Q: What does scalar-relativistic ωB97M-V give for the Cr + W system (two neutral atoms in free space) (lowest state found, head-on (180° c.m. scattering), c.m. energies) (remark: not checked against measurements; lacks spin-orbit coupling, which matters here)?
A: The closest-approach distance at 1 eV is 1.654 Å, the closest-approach distance at 3 eV is 1.557 Å, the closest-approach distance at 10 eV is 1.406 Å, the closest-approach distance at 30 eV is 1.243 Å and the closest-approach distance at 100 eV is 1.034 Å.